| Formula | Space group | Functional | ⟨ħω_p⟩ [eV] |
|---|---|---|---|
| HfTiNi | Ima2 | r²SCAN, from the Fermi surface | 1.87 |
| Y$_4$C$_4$I$_3$Br | Cm | r²SCAN+rVV10, from the Fermi surface | 3.14 |
| Hf$_5$Si$_3$ | P6$_3$/mcm | r²SCAN, from the Fermi surface | 3.00 |
| RhGa$_3$ | Cmcm | r²SCAN+D4, from the Fermi surface | 4.39 |
| CaPdN | P4/mmm | r²SCAN+rVV10, from the Fermi surface | 2.31 |
| RhSn | P2$_1$/c | r²SCAN, from the Fermi surface | 2.22 |
| Cs3Zr4Se8 | R3m | r²SCAN+rVV10, from the Fermi surface | 2.93 |
| Y$_3$Sc$_2$Si$_3$ | P6$_3$/mcm | r²SCAN, from the Fermi surface | 1.86 |
| VRe$_2$B$_4$ | Immm | PBE, from the Fermi surface | 5.76 |
| Pa$_3$Tc$_3$Ga$_8$ | Immm | r²SCAN, from the Fermi surface | 2.31 |
| In$_2$BN | Pma2 | r²SCAN+rVV10, from the Fermi surface | 6.18 |
| TaNb$_2$O$_3$ | P4/mmm | r²SCAN, from the Fermi surface | 5.28 |